Computed values

PBEsol predicts that Cr3Fe5 in Cmmm (biaxially strained by +1% in the (001) plane) (remark: doubtful) has a cell volume per atom of 11 Å3/atom.
PBEsol predicts that ordered Cd0.8Zn0.2S in I-4m2 (biaxially strained by -2.4% in the (001) plane) has a computed band gap of 1.1 eV.
LDA predicts that Cr2Cu12Mo in I4/m has a magnetic moment per atom of 0.5 μB per atom.
PET-MAD-S 1.6+D3(BJ) (machine-learned potential) predicts that CsMg2Cd2As3 in Pmmm has a softest optical mode frequency at q = 0 (negative if unstable) of 48.02 1/cm.